DFT results

Within scalar-relativistic PBE0, the isolated neutral He–Fe diatomic system (lowest electronic state found, relative to the separated-atom limit) (remark: not checked against measurements) is found to have an interatomic potential at 0.6 Å of 69.02 eV, an interatomic potential at 0.7 Å of 41.48 eV, an interatomic potential at 0.8 Å of 25.34 eV, an interatomic potential at 0.9 Å of 15.58 eV, an interatomic potential at 1 Å of 9.712 eV and an interatomic potential at 1.1 Å of 6.223 eV. Within scalar-relativistic MP2, the isolated neutral Ru–Te diatomic system (lowest electronic state found, relative to the separated-atom limit) (remark: not checked against measurements) is found to have an interatomic potential at 1.8 Å of 3.195 eV, an interatomic potential at 2 Å of -1.129 eV and an interatomic potential at 2.2 Å of -2.776 eV. the isolated neutral Al–Cl diatomic system (lowest electronic state found, relative to the separated-atom limit) was studied in scalar-relativistic LDA (remark: not checked against measurements), where its interatomic potential at 1.5 Å equals 1.771 eV, its interatomic potential at 1.6 Å equals -1.414 eV and its interatomic potential at 1.8 Å equals -4.645 eV. the isolated neutral Co–Xe diatomic system (lowest electronic state found, relative to the separated-atom limit) was studied in scalar-relativistic r2SCAN (remark: not checked against measurements; r2SCAN's free Co atom has a configuration that isn't the lowest in CCSD(T)), where its interatomic potential at 2.8 Å equals -0.056 eV. Within scalar-relativistic LDA, the isolated neutral F–Bi diatomic system (lowest electronic state found, relative to the separated-atom limit) (remark: not checked against measurements; lacks spin-orbit coupling, which matters here) is found to have an interatomic potential at 1.5 Å of 1.871 eV, an interatomic potential at 1.6 Å of -1.494 eV and an interatomic potential at 1.8 Å of -4.520 eV. Within scalar-relativistic Hartree-Fock, the isolated neutral He–I diatomic system (lowest electronic state found, relative to the separated-atom limit) (remark: not checked against measurements) is found to have an interatomic potential at 0.1 Å of 7091.3 eV, an interatomic potential at 0.125 Å of 4906.7 eV, an interatomic potential at 0.15 Å of 3591.1 eV, an interatomic potential at 0.2 Å of 2151.1 eV, an interatomic potential at 0.25 Å of 1387.3 eV and an interatomic potential at 0.3 Å of 928.4 eV. Within scalar-relativistic LDA, an isolated pair of neutral Li and Mg atoms (lowest electronic state found, relative to the separate atoms) (remark: not checked against measurements) is found to have an interatomic potential at 0.6 Å of 84.37 eV, an interatomic potential at 0.7 Å of 51.68 eV, an interatomic potential at 0.8 Å of 32.83 eV, an interatomic potential at 0.9 Å of 21.82 eV, an interatomic potential at 1 Å of 15.24 eV and an interatomic potential at 1.1 Å of 11.15 eV. Within scalar-relativistic Hartree-Fock, an isolated pair of neutral Si and Mn atoms (lowest electronic state found, relative to the separate atoms) (remark: not checked against measurements) is found to have an interatomic potential at 0.15 Å of 11847.6 eV, an interatomic potential at 0.2 Å of 6781.8 eV, an interatomic potential at 0.25 Å of 4334.2 eV, an interatomic potential at 0.3 Å of 2877.5 eV, an interatomic potential at 0.35 Å of 1944.4 eV and an interatomic potential at 0.4 Å of 1359.8 eV. the isolated neutral Cl–Xe diatomic system (lowest electronic state found, relative to the separated-atom limit) was studied in scalar-relativistic ωB97M-V (remark: not checked against measurements), where its interatomic potential at 0.25 Å equals 9508.9 eV, its interatomic potential at 0.3 Å equals 6310.3 eV, its interatomic potential at 0.35 Å equals 4258.6 eV, its interatomic potential at 0.4 Å equals 2992.0 eV, its interatomic potential at 0.45 Å equals 2180.1 eV and its interatomic potential at 0.5 Å equals 1639.7 eV. Within scalar-relativistic MP2, the isolated neutral Ar–Ru diatomic system (lowest electronic state found, relative to the separated-atom limit) (remark: not checked against measurements) is found to have an interatomic potential at 2.4 Å of 0.566 eV, an interatomic potential at 2.6 Å of 0.290 eV, an interatomic potential at 2.8 Å of 0.149 eV, an interatomic potential at 3 Å of 0.072 eV and an interatomic potential at 3.25 Å of 0.019 eV. the isolated neutral Ne–Xe diatomic system (lowest electronic state found, relative to the separated-atom limit) was studied in scalar-relativistic CCSD(T) (remark: the same calculation in r2SCAN missed its lab check on noble gases' repulsion below 80 eV), where its interatomic potential at 3.25 Å equals 0.024 eV. Within scalar-relativistic r2SCAN, the isolated neutral Mo–Cs diatomic system (lowest electronic state found, relative to the separated-atom limit) (remark: not checked against measurements) is found to have an interatomic potential at 1.4 Å of 56.46 eV, an interatomic potential at 1.5 Å of 38.05 eV, an interatomic potential at 1.6 Å of 25.77 eV, an interatomic potential at 1.8 Å of 11.73 eV, an interatomic potential at 2 Å of 5.467 eV and an interatomic potential at 2.2 Å of 2.559 eV. the isolated neutral Sn–Au diatomic system (lowest electronic state found, relative to the separated-atom limit) was studied in scalar-relativistic PBE0 (remark: not checked against measurements), where its interatomic potential at 0.9 Å equals 509.9 eV, its interatomic potential at 1 Å equals 324.3 eV, its interatomic potential at 1.1 Å equals 209.5 eV, its interatomic potential at 1.2 Å equals 136.7 eV, its interatomic potential at 1.3 Å equals 88.01 eV and its interatomic potential at 1.4 Å equals 56.48 eV. the isolated neutral C–Sr diatomic system (lowest electronic state found, relative to the separated-atom limit) was studied in scalar-relativistic r2SCAN (remark: not checked against measurements), where its interatomic potential at 0.125 Å equals 10662.5 eV, its interatomic potential at 0.15 Å equals 7688.4 eV, its interatomic potential at 0.2 Å equals 4458.2 eV, its interatomic potential at 0.25 Å equals 2886.8 eV, its interatomic potential at 0.3 Å equals 1959.9 eV and its interatomic potential at 0.35 Å equals 1350.1 eV. the isolated neutral Y–Tl diatomic system (lowest electronic state found, relative to the separated-atom limit) was studied in scalar-relativistic Hartree-Fock (remark: not checked against measurements), where its interatomic potential at 0.8 Å equals 720.4 eV, its interatomic potential at 0.9 Å equals 443.7 eV and its interatomic potential at 1 Å equals 281.2 eV. the isolated neutral Ti–Cr diatomic system (lowest electronic state found, relative to the separated-atom limit) was studied in scalar-relativistic LDA (remark: not checked against measurements), where its interatomic potential at 0.5 Å equals 991.3 eV, its interatomic potential at 0.6 Å equals 521.1 eV, its interatomic potential at 0.7 Å equals 276.3 eV, its interatomic potential at 0.8 Å equals 152.1 eV, its interatomic potential at 0.9 Å equals 85.63 eV and its interatomic potential at 1 Å equals 48.12 eV. the isolated neutral K–I diatomic system (lowest electronic state found, relative to the separated-atom limit) was studied in scalar-relativistic Hartree-Fock (remark: not checked against measurements), where its interatomic potential at 0.6 Å equals 1036.4 eV, its interatomic potential at 0.7 Å equals 626.1 eV, its interatomic potential at 0.8 Å equals 404.1 eV, its interatomic potential at 0.9 Å equals 273.3 eV, its interatomic potential at 1 Å equals 190.6 eV and its interatomic potential at 1.1 Å equals 134.5 eV. Within scalar-relativistic MP2, an isolated pair of neutral Li and Mo atoms (lowest electronic state found, relative to the separate atoms) (remark: not checked against measurements; less sure, as one determinant describes the pair poorly) is found to have an interatomic potential at 1.6 Å of 3.531 eV, an interatomic potential at 1.8 Å of 1.657 eV, an interatomic potential at 2 Å of 0.550 eV, an interatomic potential at 2.2 Å of -0.093 eV and an interatomic potential at 2.4 Å of -0.435 eV. Within scalar-relativistic ωB97M-V, the isolated neutral Mo–Ta diatomic system (lowest electronic state found, relative to the separated-atom limit) (remark: not checked against measurements; lacks spin-orbit coupling, which matters here) is found to have an interatomic potential at 1.8 Å of -0.776 eV and an interatomic potential at 2 Å of -2.343 eV. Within scalar-relativistic LDA, an isolated pair of neutral Ne and V atoms (lowest electronic state found, relative to the separate atoms) (remark: not checked against measurements) is found to have an interatomic potential at 0.4 Å of 995.0 eV, an interatomic potential at 0.45 Å of 707.5 eV, an interatomic potential at 0.5 Å of 506.9 eV, an interatomic potential at 0.6 Å of 274.4 eV, an interatomic potential at 0.7 Å of 160.9 eV and an interatomic potential at 0.8 Å of 101.6 eV. the isolated neutral N–Bi diatomic system (lowest electronic state found, relative to the separated-atom limit) was studied in scalar-relativistic MP2 (remark: not checked against measurements), where its interatomic potential at 0.7 Å equals 317.8 eV. the isolated neutral Sr–Pd diatomic system (lowest electronic state found, relative to the separated-atom limit) was studied in scalar-relativistic ωB97M-V (remark: not checked against measurements), where its interatomic potential at 1.3 Å equals 47.04 eV, its interatomic potential at 1.4 Å equals 29.44 eV, its interatomic potential at 1.5 Å equals 18.15 eV, its interatomic potential at 1.6 Å equals 10.90 eV, its interatomic potential at 1.8 Å equals 3.301 eV and its interatomic potential at 2 Å equals 0.221 eV. Within scalar-relativistic Hartree-Fock, the isolated neutral He–Zr diatomic system (lowest electronic state found, relative to the separated-atom limit) (remark: not checked against measurements) is found to have an interatomic potential at 0.07 Å of 9538.5 eV, an interatomic potential at 0.1 Å of 5581.2 eV, an interatomic potential at 0.125 Å of 3871.8 eV, an interatomic potential at 0.15 Å of 2806.9 eV, an interatomic potential at 0.2 Å of 1627.7 eV and an interatomic potential at 0.25 Å of 1048.7 eV. Within scalar-relativistic r2SCAN, the isolated neutral V–In diatomic system (lowest electronic state found, relative to the separated-atom limit) (remark: not checked against measurements; r2SCAN's free V atom has a configuration that isn't the lowest in CCSD(T)) is found to have an interatomic potential at 1 Å of 149.1 eV, an interatomic potential at 1.1 Å of 100.2 eV, an interatomic potential at 1.2 Å of 67.43 eV, an interatomic potential at 1.3 Å of 44.81 eV, an interatomic potential at 1.4 Å of 29.77 eV and an interatomic potential at 1.5 Å of 19.82 eV.